Computed values

formula & space group & system & experiment & functional & remark & CBM depth below vacuum [eV] \\
\hline
TlAlPAs & No. 156 & (11-20) facet, 4.1 Å film & - & optB88-vdW & - & 4.1 \\
Sr2MgB2O6 & No. 12 & (100) facet, 7.9 Å film & - & PBEsol & - & 1.1 \\
Cu2GeSe3 & No. 9 & (010) facet, 11.7 Å film & - & PBEsol & - & 4.7 \\
RbKCl2 & R-3m & (11-20) surface, 9.0 Å film & - & PBE & - & 1.5 \\
wurtzite CdO & - & (10-10) facet, 9.4 Å film & - & r²SCAN & - & 5.1 \\
zinc-blende SiC & - & (110) facet, 7.7 Å film, hydrogen-capped & - & HSE06@PBE & - & 2.7 \\
anti-CdCl2-type Cs2O & No. 166 & (11-20) facet, 6.2 Å film & Cs2O (R-3m): electron affinity 0.6 eV (n-type) & PBEsol & - & 1.6 \\
rock-salt BaTe & Fm-3m & (110) surface, 5.0 Å film & BaTe (cubic, Fm-3m): electron affinity 1.43 eV (298 K) & HSE06 & - & 1.8 \\
CdZnSSe & No. 160 & (11-20) facet, 8.0 Å film & - & PBEsol & - & 4.1 \\
In2ClBr & No. 38 & nanosheet, 1 layer & - & rev-vdW-DF2 & doubtful & 2.7 \\
InAl2N3 & No. 156 & (11-20) facet, 8.1 Å film & - & PBE & - & 4.1 \\
alpha-quartz GeO2 & No. 154 & (0001) facet, 9.5 Å film & - & PBEsol & - & 4.7 \\
Sb2AsS2 & No. 12 & (110) facet, 3.7 Å film & - & revPBE+D3(BJ) & - & 4.9 \\
Ga2AlNAs2 & No. 44 & (010) facet, 7.7 Å film & - & PBE+D3 & - & 4.3 \\
W2S3Se & No. 8 & nanosheet, 3 layers & - & optB88-vdW & doubtful & 3.7 \\
MgZn3O4 & No. 38 & (010) facet, 11.9 Å film & - & PW91 & - & 5.8 \\